First-principles data

ωB97M-V/SMD//B3LYP-D4 with no outer waters and a literature proton hydration energy predicts that the dissociation of [Au(C3H4N2)(H2O)3]³⁺ into [Au(C3H4N2)(OH)(H2O)2]²⁺ and H⁺ in water (ligand, in any protonation state: pyrazole) (remark: this method missed its lab check; the method's mean absolute error on like measurements is 4.1 log units) has a pKa at 25 °C of -17.8 and a standard Gibbs energy of reaction at 25 °C of -101.7 kJ/mol.
r2SCAN molecular dynamics predicts that the recoil ejection of HfBr from the surface of hydroxylated monoclinic HfO2(001), with 7.6 bridging OH per nm², then modified (OH replaced by Br: 0.9 per nm²) (single trajectory, 17.0 eV kick to the whole HfBr group along the outward normal (6 Hf-O surface bonds, Hf 2.44 Å below the topmost atom), 1.06 nm² cell at 0 K, fragment taken as the kicked atoms with the ligands they carried, less any lost on the way) (remark: may be off, as the trajectory didn't conserve energy well) has a magnetic moment within the departing fragment's atomic spheres (at 149.56 fs) of 0.00 μB, a magnetic moment within the departing fragment's atomic spheres (at 190.7 fs) of 0.00 μB, a magnetic moment within the departing fragment's atomic spheres (at 233.14 fs) of 0.00 μB and a magnetic moment within the departing fragment's atomic spheres (at 281.46 fs) of 0.00 μB.
r2SCAN meta-GGA gives NbAl3 (niobium trialuminide) in I4/mmm a bulk modulus of 136 GPa.
binary-encounter-Bethe (BEB) theory on Hartree-Fock orbitals with an ωB97M-V threshold predicts that gaseous Hf(NH3) (name: amminehafnium) (remark: not checked against measurements) has an electron-impact ionization rate coefficient (Maxwellian electrons, kT = 2 eV) of 8.5e-15 m³/s, an electron-impact ionization rate coefficient (Maxwellian electrons, kT = 3 eV) of 2.7e-14 m³/s, an electron-impact ionization rate coefficient (Maxwellian electrons, kT = 5 eV) of 7.6e-14 m³/s and an electron-impact ionization rate coefficient (Maxwellian electrons, kT = 10 eV) of 1.9e-13 m³/s.
RPBE on rescaled rev-vdW-DF2 geometries gives Zr in place of one Co atom 0.9 Å below the Co/Si-terminated CoSi(100) surface (Zr relaxes off the site) (remark: the same calculation in rev-vdW-DF2 missed its lab check on pure metals; the clean slab may be magnetic; run without spin, though it may be magnetic; a host atom moved far off its site) a substitution energy (Zr taken from solid Zr, Co returned to ferromagnetic solid Co) of -0.06 eV.
HSE06 on r2SCAN geometries gives an Ni atom dissolved interstitially in amorphous SiBCN with 8% H content (charge state q = 0, lowest-energy site per supercell, averaged over supercells) (remark: not checked against measurements; the glass is a bond-switching model; the guest binds to a flaw of the glass in some cells; the glass settled further in some cells) a solution energy (against a free Ni atom) of -3.35 eV.
LDA on r2SCAN+rVV10 geometries predicts that Ce_Hf at the 180° domain wall on (010) in polar orthorhombic Hf0.5Zr0.5O2 (space group Pca2_1) (tetragonal pattern preserved, polar layers aligned, layered cation ordering alternating along c, charge state 0, defect at (0, 0, 0) in the nonpolar parent cell, one defect per 53 Å² of wall area) (remark: not checked against measurements) has a size of its energy difference between the two domains of 0.000 eV.
transition-state theory on r2SCAN+rVV10 gives the reaction Si-O + NH3 → Si-NH2 + H-O of one molecule with one Si-O bond in Hf2Si2O5N2 in the amorphous state (one typical bond, r = 1.6 Å, attacked Si with CN_O = 2 and CN_N = 2, leaving O with CN_Si = 1 and CN_Hf = 2, leaving-atom angles to the bond 94°/154°) (remark: not checked against measurements; a learned potential made the glass; other bonds change too; the highest of 3 saddles; includes the molecule's move from another atom, where it may react more easily; rough, as the saddle's unstable mode wasn't resolved; a higher saddle may lie on the way; no tunnelling or back reaction) a log10 of the prefactor in s⁻¹ (including the zero-point term, 25 °C) of 14.1, a log10 of the prefactor in s⁻¹ (including the zero-point term, 400 °C) of 13.2 and a log10 of the prefactor in s⁻¹ (including the zero-point term, 900 °C) of 12.9.
r2SCAN meta-GGA predicts that an In atom (bonded to 5 O; 2.56 Å from the defect) at interstitial H (charge -1; as a hydroxyl; nearest metals Ga at 2.4 Å, In at 2.6 Å, In at 2.7 Å, In at 2.7 Å and In at 3.2 Å) in amorphous phase of In-Ga-Zn-O with 10:1:1 cation stoichiometry (remark: such values missed their lab check, which had only other elements; a learned potential made the glass; metals trap two of the electrons, and in HSE06 such forms are almost never as stable as charge +1; includes a lasting rearrangement of the glass) has a quadrupole coupling C_Q of ¹¹⁵In of 203 MHz and a field-gradient asymmetry η of 0.84.
r2SCAN+rVV10 gives CF2 adsorbed on bare tetragonal SrTiO3(001), TiO2-ended (coverage 0.83 per nm², intact) (remark: the real surface's reconstruction is left out; at best metastable, as a reacted form is lower in r2SCAN+rVV10) a net Bader charge on the adsorbate of 0.05 e and a vacuum level shift on adsorption of 0.55 eV.
r2SCAN on r2SCAN+rVV10 geometries predicts that a C atom (in C5H9O2; bonded to 2 C and O) of reacted acetylacetone (enol) (turned into C5H9O2 (with H from the slab, on Si)) on α-cristobalite SiO2(101) surface carrying 4.9 Si-H per nm² (0.61 nm⁻² coverage) (remark: other products may be lower) has a Bader charge of C (ground state) of 0.37 e, a Bader charge of C (with the core hole, counting its charge) of -0.60 e and an adsorbate's gain of Bader electrons with the core hole (which overstates the charge transfer) of 0.07.
RPBE//rev-vdW-DF2 gives surface-bound SiI3N(CH3)2 on (210)-oriented HfSi (silicon termination, axial lengths b < c < a) (remark: the same calculation in rev-vdW-DF2 missed its lab check; an adsorbate has partly split; some starts fell apart, so it may be short-lived) an adsorption energy (negative if bound) of -0.78 eV and a formation energy (against CH4(g), NH3(g), SiH4(g), HI(g) and H2(g)) of -0.57 eV.
HSE06 ΔSCF on r2SCAN geometries gives a Ga atom (neighbours O at 1.83, 1.88 and 1.90 Å; H at 1.56 Å; nearest metal Zn at 3.03 Å; 1.56 Å from the defect) at interstitial H (charge -1; as H on metal; nearest metals Ga at 1.6 Å, Zn at 2.1 Å, Ga at 2.9 Å, Zn at 3.0 Å and Zn at 3.3 Å) in a-Ga-Zn-O (cation ratio Ga:Zn = 1:1) (remark: not checked against measurements; a learned potential made the glass; usually not the lowest form at this charge; without the cell's charged background, about 0.2 eV higher per unit of positive charge) a core-level Ga 2p binding-energy shift (relative to its element's mean in the defect-free film) of -0.33 eV.
r2SCAN ΔSCF on r2SCAN+rVV10 geometries gives a surface N atom (bonded to H and 3 Ti, and to In of the adsorbate; 0.1 Å above the adsorbate-free surface's top heavy atom) beside the adsorbed product of the step N-H* + InMe3 → N-InMe2* + CH4 on (111) surface of TiN with a full NH overlayer where the next nitrogen layer would lie (1.08 nm⁻² coverage) (remark: its lab check passed, but had no case like this; an idealized termination; the product may have lower forms) a core-level N 1s binding energy (from the Fermi level, calibrated to one measured line) of 397.05 eV, a core-level N 1s binding-energy shift (relative to the substrate's own line) of -0.17 eV, an initial-state part of the N 1s shift (relative to the substrate's own line) of -0.64 eV and a final-state (screening) part of the N 1s shift (relative to the substrate's own line) of 0.47 eV.
PBE0-D3(BJ)//ωB97X-D3(BJ) gives gaseous Se(NH2)(NHtBu) (name: amido(tert-butylamido)selenium) (remark: not checked against measurements; the ion is at best metastable) an adiabatic ionization energy of 7.25 eV, an adiabatic electron affinity of -0.10 eV and an anion vertical detachment energy of 1.43 eV.
HSE06 on r2SCAN+rVV10 geometries gives wurtzite Al0.75Sc0.25N:Si with 6.25% cation-site substitution and 2.08% of cation sites vacant for charge compensation ((0001) film biaxially strained by -3%, one Al32Sc12Si3N48 SQS, P reversal in 48 f.u., lowest path found, path unconstrained) a calculated band gap (at the transition state) of 3.71 eV.
r2SCAN ΔSCF gives a Ga atom (neighbours O at 1.78, 1.85 and 1.86 Å; H at 1.57 Å; nearest metal Zn at 2.83 Å; 1.57 Å from the defect) at an O vacancy holding two H (charge 0; as two H on metals; the missing O was bonded to 2 Ga and 1 Zn; nearest metals Ga at 1.7 Å, Zn at 1.8 Å, Ga at 2.1 Å, Ga at 3.0 Å and Ga at 3.3 Å) in amorphous Ga-Zn oxide (Ga:Zn = 2:1) (remark: not checked against measurements; a learned potential made the glass) a core-level Ga 2p binding-energy shift (relative to its element's mean in the defect-free film) of -0.71 eV.
r2SCAN meta-GGA predicts that one F atom captured by the W monovacancy in W2C (tungsten semicarbide) in P-31m (F coordinated by 3 W and 1 C) (remark: rough, from a coarse k-mesh) has a relaxation volume of 0.4 Å³.
r2SCAN+rVV10 predicts that a shorted capacitor of polar (Pca21) ZrO2 (001) between W(110) electrodes (8 cation planes thick, bcc W strained to fit the film, abrupt single-domain model, polarization counted from cubic fluorite, with 1/2 O removed for each outermost cation at its top interface, polarized away from the top interface) (remark: not checked against measurements) has an out-of-plane zero-field polarization of the structure in the film's middle (counted from cubic fluorite) of 59.2 μC/cm², an electric displacement field in the film's middle of 60.6 μC/cm², an out-of-plane strain in the film's middle (relative to the bulk at the same in-plane lattice) of -0.3 % and a mean out-of-plane polar cation-anion offset in the bulk of 0.29 Å.
r2SCAN meta-GGA gives interstitial H near the interface of Si3N4 on Si(111) (0.1 Å into the amorphous Si3N4 from interface 2, bonded to 1 N at charge +1, bonded to 1 Si at charge -1, Fermi level at the VBM of Si, against H2 molecules) (remark: one site in one model; not checked against measurements) a formation energy (charge +1) of 0.26 eV, a formation energy (charge 0) of 0.59 eV and a formation energy (charge -1) of 0.99 eV.
harmonic transition-state theory on RPBE//rev-vdW-DF2 gives the reaction H2O2* → 2 OH* on Rh(111) precovered with 1.3 hfac per nm² (1.57 nm² cell, hfac: hexafluoroacetylacetonate) (remark: the saddle is mainly another motion than the bond's breaking) a log10 of the backward rate constant in s⁻¹ (300 °C, per site at unit coverages) of -8.3.
RPBE on r2SCAN geometries gives Sb interstitial migration in RhSi (rhodium silicide) in Pnma (short axis b, intermediate axis a, long axis c) (remark: not checked against measurements) a migration barrier (along [010]) of 2.39 eV, a migration barrier (within the (100) plane) of 2.52 eV, a migration barrier (in all three dimensions) of 2.70 eV and a solution energy at the highest saddle (against bulk Sb) of 5.86 eV.
r2SCAN+rVV10 gives a Si atom (in C6H16NSi; bonded to 2 H and N, and to 4 Cu of the surface) of reacted SiH3(NiPr2) (split into C6H16NSi (on Cu) and H (on Cu)) on bare Cu(100) slab (0.99 nm⁻² coverage) (remark: other products may be lower) a shortest bond length Si-H of 1.62 Å, a longest bond length Si-H of 1.65 Å, a bond length Si-N of 1.71 Å, a shortest bond length Si-Cu (to the surface) of 2.39 Å, a longest bond length Si-Cu (to the surface) of 2.43 Å and a height above the adsorbate-free surface's top heavy atom of 1.6 Å.
rev-vdW-DF2 predicts that the reaction Ru(tmm)(CO)2* → Ru(CO)2* + tmm* on Al/Ru-terminated RuAl(110) (tmm: trimethylenemethane) has a Ru-C distance in the transition state (breaking bond) of 2.38 Å, a magnitude of the transition state's imaginary frequency (rigid slab) of 89 cm-1, a net Bader charge on the adsorbate in the transition state of -1.89 e and a zero-point correction to the forward barrier of -0.01 eV.